According to r²SCAN with HSE06's shift, amorphous Ge₀.₂₉Te₀.₃₁S₀.₄ (remark: a learned potential made the glass) has a n at 1550 nm of 2.741.

At the r²SCAN with HSE06's shift level, amorphous Ge₀.₂₁As₀.₁₃Te₀.₄₅S₀.₂₁ (remark: a learned potential made the glass) shows a n at 1550 nm of 3.648.

According to r²SCAN with HSE06's shift, amorphous Ge₀.₂₅Si₀.₀₇Sb₀.₂Te₀.₄₈ (remark: a learned potential made the glass) has a n at 1550 nm of 4.568.

At the r²SCAN with HSE06's shift level, amorphous Ge₀.₁₃Sb₀.₃₂Te₀.₅₅ (remark: a learned potential made the glass) shows a n at 1550 nm of 4.980.

According to r²SCAN with HSE06's shift, amorphous Ge₀.₁₈As₀.₂₃Se₀.₅₉ (remark: a learned potential made the glass) has a n at 1550 nm of 2.710.

At the r²SCAN with HSE06's shift level, amorphous Ge₀.₁₇As₀.₁₉Se₀.₅₉S₀.₀₅ (remark: a learned potential made the glass) shows a n at 1550 nm of 2.592.

According to r²SCAN with HSE06's shift, amorphous Si31Te69 (remark: a learned potential made the glass) has a n at 1550 nm of 2.976.

According to r²SCAN with HSE06's shift, amorphous Si36Se64 (remark: a learned potential made the glass) has a n at 1550 nm of 2.095.

According to r²SCAN with HSE06's shift, amorphous As₀.₀₆Sb₀.₀₈Te₀.₈₆ (remark: a learned potential made the glass) has a n at 1550 nm of 4.811.

At the r²SCAN with HSE06's shift level, amorphous Ge₀.₃₄Sb₀.₁₃Te₀.₂₃S₀.₃ (remark: a learned potential made the glass) shows a n at 1550 nm of 3.994.

At the r²SCAN with HSE06's shift level, amorphous Sb19Ge12Se41Te28 (remark: a learned potential made the glass) shows a n at 1550 nm of 3.339.

At the r²SCAN with HSE06's shift level, amorphous Ge31Sb19Se44Te6 (remark: a learned potential made the glass) shows a n at 1550 nm of 3.836.

At the r²SCAN with HSE06's shift level, amorphous Ge₀.₃₁As₀.₃₈Se₀.₃₁ (remark: a learned potential made the glass) shows a n at 1550 nm of 3.808.

At the r²SCAN with HSE06's shift level, amorphous Ge₀.₁₁As₀.₂₃Se₀.₆₆ (remark: a learned potential made the glass) shows a n at 1550 nm of 2.685.

At the r²SCAN with HSE06's shift level, amorphous As₀.₂₃Te₀.₄₁Se₀.₃₆ (remark: a learned potential made the glass) shows a n at 1550 nm of 3.857.

According to r²SCAN with HSE06's shift, amorphous Ge₀.₄₇Te₀.₀₅S₀.₄₈ (remark: a learned potential made the glass) has a n at 1550 nm of 3.154.

According to r²SCAN with HSE06's shift, amorphous Ge₀.₁₅Si₀.₁₉Se₀.₅₄S₀.₁₂ (remark: a learned potential made the glass) has a n at 1550 nm of 2.198.

At the r²SCAN with HSE06's shift level, amorphous Ge₀.₀₅Si₀.₄₃Se₀.₄₅S₀.₀₇ (remark: a learned potential made the glass) shows a n at 1550 nm of 2.521.

At the r²SCAN with HSE06's shift level, amorphous Ge₀.₁₁Sb₀.₂₅Te₀.₃₇Se₀.₂₇ (remark: a learned potential made the glass) shows a n at 1550 nm of 3.977.

According to r²SCAN with HSE06's shift, amorphous Ge₀.₁₂Sb₀.₁₅Te₀.₄₂Se₀.₃₁ (remark: a learned potential made the glass) has a n at 1550 nm of 3.661.

According to r²SCAN with HSE06's shift, amorphous Ge₀.₀₆As₀.₀₅Se₀.₈₉ (remark: a learned potential made the glass) has a n at 1550 nm of 2.668.

According to r²SCAN with HSE06's shift, amorphous Sn₀.₁₂Si₀.₃₆Se₀.₅₂ (remark: a learned potential made the glass) has a n at 1550 nm of 2.806.

According to r²SCAN with HSE06's shift, amorphous Ga25Sb25In18Te32 (remark: a learned potential made the glass) has a n at 1550 nm of 4.863.

At the r²SCAN with HSE06's shift level, amorphous Sn₀.₁₃Ge₀.₄₈Te₀.₂₃Se₀.₁₆ (remark: a learned potential made the glass) shows a n at 1550 nm of 4.748.